Simulation summary

crystal	system	method	remark	stable charge with the Fermi level at the VBM of amorphous ZrO2 [e]	stable charge with the Fermi level at the CBM of amorphous ZrO2 [e]
Zr substituting for Al near the a-ZrO2/a-Al2O3 interface	site in the amorphous Al2O3 film, 1.0 Å off interface 1, CN = 5 (O)	DFT-r2SCAN	one site in one model; shallow levels aren't counted	1	-1
missing O atom near the interface of amorphous ZrO2 with amorphous SiO2	site in the amorphous ZrO2 film, 5.7 Å off interface 2, CN = 3 (Zr)	DFT-HSE06	one site in one model; shallow levels aren't counted; a lower structure may be missing	2	-2